First-principles data

EuRbAs2O7 [R3m, #160] / r²SCAN (remark: the magnetic order is undecided) / maximum local magnetic moment: 5.92 Bohr magnetons / magnetization: 0.32 T / energy advantage of parallel spin alignment over the best alternative arrangement: 0.0 meV per magnetic atom
Au2LiCsTe2 [Cccm, #66] / r2SCAN+rVV10 / density: 7.00 g cm⁻³ / atomisation energy per atom: 3.18 eV/atom
La2SiB7 [Pmc21] / r²SCAN / heat of formation: -0.63 eV/atom
VTa4SiB2 [I4/mcm, #140] / PBE / cell volume per atom: 13.5 Å³ per atom
KNaN2O6 [R-3, #148] / r²SCAN / density: 2.17 g cm⁻³ / E_compound − E_competing phases: 10 meV atom⁻¹ / atomisation energy per atom: 3.87 eV/atom
LiF·H2O [P2, #3] / r2SCAN+rVV10 / total magnetic moment per atom: 0.00 μB/atom
YBaLiAs2 [I-4m2, #119] / HSEsol / heat of formation: -1.25 eV/atom
Cs2AlF5 (cesium pentafluoroaluminate) [P4/mmm, #123] / PBE0 / heat of formation: -3.38 eV/atom
NiYb2KO5 [P21, #4] / r2SCAN+U / cell volume per atom: 12.5 Å³ per atom
Pd2I5Br [P-1] / r2SCAN+rVV10 / heat of formation: -0.21 eV/atom
NaReO4 (sodium perrhenate) [P6422, #181] / PBE / cell volume per atom: 27.8 Å³ per atom
LiMn2O6H3 [Cm, #8] / r²SCAN / cell volume per atom: 8.2 Å³ per atom